Calculations on gaseous AlH2(OiPr)⁺ (doublet, cation of: dihydrido(isopropoxo)aluminium) with ωB97X-D3(BJ) yield a Hirshfeld charge q(Al) of 0.71 e, a stockholder (Hirshfeld) charge on each H atom attached solely to the central Al of -0.10 e, a net charge on the O-i-Pr group from Hirshfeld population analysis of 0.48 e, a Hirshfeld ρs(Al) of 0.02, a Hirshfeld spin population per terminal H on the central Al of 0.02 and an isopropoxide Hirshfeld spin population of 0.93.

With ωB97X-D3(BJ), we obtain for gaseous AlH(tBu)⁺ (singlet, cation of: (tert-butyl)hydridoaluminium) a Hirshfeld charge q(Al) of 0.92 e, a Hirshfeld charge of the lone H atom attached to the central Al atom of -0.07 e and a Hirshfeld (stockholder) charge of the tertiary butyl group of 0.15 e.

Calculations on gaseous AlH2(nPr)⁻ (doublet, anion of: dihydrido(propyl)aluminium) with ωB97X-D3(BJ) yield a Hirshfeld charge q(Al) of -0.11 e, a stockholder (Hirshfeld) charge on each H atom attached solely to the central Al of -0.25 e, a Hirshfeld charge on the propyl ligand of -0.40 e, a Hirshfeld ρs(Al) of 0.81, a Hirshfeld spin population per terminal H on the central Al of 0.04 and a Hirshfeld spin population on the propyl ligand of 0.10.

With ωB97X-D3(BJ), we obtain for gaseous AlEt3⁻ (doublet, anion of: triethylaluminium) (remark: the ion is at best metastable) a Hirshfeld charge q(Al) of 0.11 e, a net Hirshfeld charge on each C2H5 ligand of -0.37 e, a Hirshfeld ρs(Al) of 0.71 and a Hirshfeld spin population on each ethyl ligand of 0.1.

With ωB97X-D3(BJ), we obtain for gaseous AlMe2(NSi2H6) (name: (disilylamido)dimethylaluminium) a Hirshfeld charge q(Al) of 0.61 e, a Hirshfeld charge on each CH3 ligand of -0.17 e and a Hirshfeld charge on the disilylamido ligand of -0.27 e.

Calculations on gaseous AlH3(PH3) (name: trihydrido(phosphine)aluminium) with ωB97X-D3(BJ) yield a Hirshfeld charge q(Al) of 0.24 e, a stockholder (Hirshfeld) charge on each H atom attached solely to the central Al of -0.18 e and a q_Hirshfeld(PH3) of 0.30 e.

With ωB97X-D3(BJ), we obtain for gaseous AlH3(NH3)⁺ (doublet, cation of: amminetrihydridoaluminium) a Hirshfeld charge q(Al) of 0.62 e, a lowest Hirshfeld charge q(H) of any H atom bonded only to the central Al of -0.10 e, a max. Hirshfeld charge per terminal H on central Al of 0.01 e, a Hirshfeld fragment charge of the coordinated ammonia molecule of 0.46 e, a Hirshfeld ρs(Al) of 0.34 and a minimum Hirshfeld spin population on a terminal H atom bonded to the central Al of 0.00.

With ωB97X-D3(BJ), we obtain for gaseous AlCl(PH3) (name: chloro(phosphine)aluminium) a Hirshfeld charge q(Al) of 0.18 e, a Hirshfeld charge q(Cl) of -0.27 e and a q_Hirshfeld(PH3) of 0.10 e.

Calculations on gaseous Al(CH2tBu)Cl2⁺ (doublet, cation of: dichloro(neopentyl)aluminium) with ωB97X-D3(BJ) yield a Hirshfeld charge q(Al) of 0.57 e, a Hirshfeld charge on the neopentyl ligand of 0.65 e, a per-atom Cl Hirshfeld charge of -0.10 e, a Hirshfeld ρs(Al) of 0.12, a Hirshfeld spin population on the neopentyl ligand of 0.78 and a Hirshfeld spin population ρ_spin of each Cl of 0.06.

With ωB97X-D3(BJ), we obtain for gaseous AlMe2(NHtBu)⁻ (doublet, anion of: (tert-butylamido)dimethylaluminium) (remark: the ion is at best metastable) a Hirshfeld charge q(Al) of 0.09 e, a Hirshfeld charge on each CH3 ligand of -0.35 e, a Hirshfeld charge on the tert-butylamido ligand of -0.40 e, a Hirshfeld ρs(Al) of 0.69, a Hirshfeld spin population ρ_spin of each coordinated methyl group of 0.08 and a Hirshfeld spin population on the tert-butylamido ligand of 0.13.

With ωB97X-D3(BJ), we obtain for gaseous Al(acac)3⁺ (doublet, cation of: tris(acetylacetonato)aluminium) a Hirshfeld charge q(Al) of 0.47 e, a least positive Hirshfeld charge on one acetylacetonato ligand of -0.04 e, a most positive Hirshfeld charge on one acetylacetonato ligand of 0.61 e, a Hirshfeld ρs(Al) of 0.01, a lowest Hirshfeld spin population on one acetylacetonato ligand of 0.00 and a highest Hirshfeld spin population on one acetylacetonato ligand of 0.98.

Calculations on gaseous AlCl2(AsH3) (name: (arsine)dichloroaluminium) with ωB97X-D3(BJ) yield a Hirshfeld charge q(Al) of 0.22 e, a per-atom Cl Hirshfeld charge of -0.26 e, a Hirshfeld charge on the arsine ligand of 0.29 e, a Hirshfeld ρs(Al) of 0.74, a Hirshfeld spin population ρ_spin of each Cl of 0.08 and a Hirshfeld spin population on the arsine ligand of 0.10.

Calculations on gaseous AlFCl2⁻ (doublet, anion of: dichlorofluoroaluminium) with ωB97X-D3(BJ) yield a Hirshfeld charge q(Al) of 0.13 e, a Hirshfeld charge q(F) of -0.38 e, a per-atom Cl Hirshfeld charge of -0.38 e, a Hirshfeld ρs(Al) of 0.79, a Hirshfeld ρs(F) of 0.05 and a Hirshfeld spin population ρ_spin of each Cl of 0.08.

With ωB97X-D3(BJ), we obtain for gaseous AlMe2Et (name: ethyldimethylaluminium) a Hirshfeld charge q(Al) of 0.58 e, a Hirshfeld charge on each CH3 ligand of -0.20 e and a sum of Hirshfeld atomic charges over the CH2CH3 ligand of -0.19 e.

Calculations on gaseous AlMe2(NHtBu)⁺ (doublet, cation of: (tert-butylamido)dimethylaluminium) with ωB97X-D3(BJ) yield a Hirshfeld charge q(Al) of 0.65 e, a Hirshfeld charge on each CH3 ligand of -0.09 e, a Hirshfeld charge on the tert-butylamido ligand of 0.54 e, a Hirshfeld ρs(Al) of 0.03, a Hirshfeld spin population ρ_spin of each coordinated methyl group of 0.03 and a Hirshfeld spin population on the tert-butylamido ligand of 0.92.

With ωB97X-D3(BJ), we obtain for gaseous AlMe2(SiMe3)⁺ (doublet, cation of: dimethyl(trimethylsilyl)aluminium) a Hirshfeld charge q(Al) of 0.65 e, a Hirshfeld charge on each CH3 ligand of -0.06 e, a Hirshfeld charge on the trimethylsilyl ligand of 0.48 e, a Hirshfeld ρs(Al) of 0.27, a Hirshfeld spin population ρ_spin of each coordinated methyl group of 0.07 and a Hirshfeld spin population on the trimethylsilyl ligand of 0.58.

Calculations on gaseous AlMe(SMe)⁻ (singlet, anion of: (methanethiolato)(methyl)aluminium) with ωB97X-D3(BJ) yield a Hirshfeld charge q(Al) of -0.18 e, a sum of Hirshfeld atomic charges over the CH3 ligand of -0.38 e and a Hirshfeld charge on the methanethiolato ligand of -0.45 e.

Calculations on gaseous AlH2(OEt)⁻ (doublet, anion of: ethoxodihydridoaluminium) with ωB97X-D3(BJ) yield a Hirshfeld charge q(Al) of -0.07 e, a stockholder (Hirshfeld) charge on each H atom attached solely to the central Al of -0.24 e, a net Hirshfeld charge on the ethoxide ligand of -0.45 e, a Hirshfeld ρs(Al) of 0.81, a Hirshfeld spin population per terminal H on the central Al of 0.05 and a Hirshfeld spin population of the ethoxide ligand of 0.08.

With ωB97X-D3(BJ), we obtain for gaseous AlH(OMe)2⁺ (doublet, cation of: hydridodimethoxoaluminium) a Hirshfeld charge q(Al) of 0.81 e, a Hirshfeld charge of the lone H atom attached to the central Al atom of -0.08 e, a lowest Hirshfeld group charge among the methoxy ligands of -0.13 e, a highest charge on one methoxido ligand from Hirshfeld population analysis of 0.41 e, a Hirshfeld ρs(Al) of 0.02 and an integrated spin density on the monoatomic H ligand of the central Al (Hirshfeld partitioning) of 0.00.